Computed values

Task: estimate the r2SCAN+rVV10 result for the reaction O-H* + SiH3(NiPr2) → O-SiH2(NiPr2)* + H2 (SiH3(NiPr2) = (diisopropylamino)silane) on a-SiO2 (4.1 OH/nm²) (1.45 nm² supercell) (remark: one patch of a glass that a learned potential made; the slab has a lower form).
Answer: length of the new Si-O bond in the product 1.68 Å

Task: estimate the r2SCAN+rVV10 result for the etch step (*N)2(*NH)Si(NH2) + H2O(g) → (*N)(*NH)Si(NH2)(OH) + *NH (H2O breaking the Si-N back bond (to *N)) on beta-Si3N4 (0001) surface bearing 6.0 NH2 and 6.0 NH per nm² (1.50 nm² surface cell).
Answer: length of the new Si-O bond in the product 1.64 Å and length of the new N-H bond in the product 1.02 Å

Q: What does r2SCAN+rVV10 give for the etch step (*Si)SiF3 + H2O2(g) → *Si(OH) + SiF3(OH)(g) (H2O2 breaking the last Si-Si back bond; once the site has reacted with 2 HF) on H-terminated Si(111) with one H per top-layer Si atom (1.15 nm² surface cell)?
A: The length of the new Si-O bond in the product is 1.67 Å.

Q: What does r2SCAN+rVV10 give for the reaction O-H* + Si2Cl6 → O-Si(SiCl3)Cl2* + HCl (first ligand exchange; SiCl3 = trichlorosilyl) on hydroxylated m-HfO2(-111) with 2.3 terminal and 2.3 bridging OH groups per nm² (1.31 nm² surface cell)?
A: The length of the new Si-O bond in the product is 1.76 Å.

Q: What does r2SCAN+rVV10 give for the reaction SiH2Cl2 → SiH2Cl* + Cl* on amorphous Al2O3 with 7.2 OH per nm² (1.11 nm² cell) (remark: a product has no bond to the surface, and might desorb; one patch of a glass that a learned potential made; other bonds change too; the slab has a lower form)?
A: The length of the new Si-O bond in the product is 1.61 Å and the length of the new Cl-Al bond in the product is 2.66 Å.

Q: What does r2SCAN+rVV10 give for the reaction O-H* + SiH4 → O-SiH3* + H2 on amorphous Si2N2O with 1.7 NH2, 3.4 OH and 3.4 NH per nm² (1.18 nm² cell) (remark: its edge-sharing tetrahedra may be unusually reactive; one patch of a glass that a learned potential made; the slab has a lower form)?
A: The length of the new Si-O bond in the product is 1.62 Å.

Task: estimate the r2SCAN+rVV10 result for the etch step (*C)3Si(OH) + H2O(g) → (*C)2Si(OH)2 + *CH (H2O breaking the Si-C back bond) on OH-terminated 4H-SiC(0001) (one OH per surface Si atom) (0.98 nm² surface cell) (remark: on the hexagonally stacked one of this polytype's two terraces).
Answer: length of the new Si-O bond in the product 1.63 Å and length of the new C-H bond in the product 1.08 Å

Task: estimate the r2SCAN+rVV10 result for the reaction O-H* + SiMe3(NMe2) → O-SiMe3* + HNMe2 (first ligand exchange) on hydroxylated wurtzite ZnO(10-10), with 3.0 terminal OH, 3.0 bridging OH and 3.0 H2O per nm² (1.34 nm² cell).
Answer: length of the new Si-O bond in the product 1.67 Å

Q: What does r2SCAN+rVV10 give for the reaction O-H* + SiMe3(NMe2) → O-SiMe3* + HNMe2 (SiMe3(NMe2) = (dimethylamino)trimethylsilane) on Cu2O(100) with 5.6 bridging OH/nm² (model of native copper oxide) (1.43 nm² supercell)?
A: The length of the new Si-O bond in the product is 1.65 Å.

Task: estimate the r2SCAN+rVV10 result for the etch step (*Ge)(*GeH)(*Si)SiH + H2O(g) → (*GeH)(*Si)SiH(OH) + *GeH (H2O breaking the Si-Ge back bond) on Si0.5Ge0.5(100)-(2×1), with one H on each dimer atom (at the Si that starts bonded to H at 1.49, Si at 2.36, Ge at 2.40 and Ge at 2.45 Å, whose 2.40 Å bond breaks, 1.22 nm² cell) (remark: one random arrangement of the alloy).
Answer: length of the new Si-O bond in the product 1.66 Å and length of the new Ge-H bond in the product 1.54 Å

Task: estimate the r2SCAN+rVV10 result for the reaction O-H* + Si2Cl6 → O-Si(SiCl3)Cl2* + HCl (first ligand exchange; SiCl3 = trichlorosilyl) on amorphous InGaZnO4 with 6.9 OH per nm² (1.16 nm² cell) (remark: one patch of a glass that a learned potential made).
Answer: length of the new Si-O bond in the product 1.58 Å

Task: estimate the r2SCAN+rVV10 result for the reaction SiMe3(NMe2) → SiMe3* + NMe2* (dissociative adsorption) on bare monoclinic ZrO2(-111) (1.33 nm² cell).
Answer: length of the new Si-O bond in the product 1.69 Å and length of the new N-Zr bond in the product 2.12 Å